DFT results

With G0W0@r2SCAN, we obtain for ZrMo2O8 (C2) a calculated fundamental band gap from G₀W₀ of 3.25 eV.
With G0W0@r2SCAN, we obtain for AgHg2BS4 (Pmn21) a calculated fundamental band gap from G₀W₀ of 1.70 eV.
Calculations on SrSi(BO3)2 (R-3) with G0W0@r2SCAN yield a calculated fundamental band gap from G₀W₀ of 9.05 eV.
Calculations on Al1 Cl2 O6 Sr4 Y1 (Pmma, orthorhombic) with G0W0@r2SCAN yield a calculated fundamental band gap from G₀W₀ of 6.08 eV.
With G0W0@r2SCAN, we obtain for Cl1 Ga1 Hg1 S2 (Pca21, orthorhombic) a calculated fundamental band gap from G₀W₀ of 3.15 eV.
Calculations on calcite-type MgCO3 with G0W0@r2SCAN yield a calculated fundamental band gap from G₀W₀ of 9.16 eV.
With G0W0@r2SCAN, we obtain for Al1 Bi1 Hf2 O16 Ti4 (P2/c, monoclinic) a calculated fundamental band gap from G₀W₀ of 3.42 eV.
With G0W0@r2SCAN, we obtain for F5 H5 Hg4 O4 (P21, monoclinic) a calculated fundamental band gap from G₀W₀ of 4.07 eV.